First-principles data

| Crystal | Functional | Remark | Formation energy taking CH$_{4}$(g), NH$_{3}$(g) and H$_{2}$(g) as reference states [eV] |
|---|---|---|---|
| CH2NH2 adsorbed on Al/Co-terminated CoAl(110) | RPBE//rev-vdW-DF2 | the same calculation in rev-vdW-DF2 missed its lab check | 1.37 |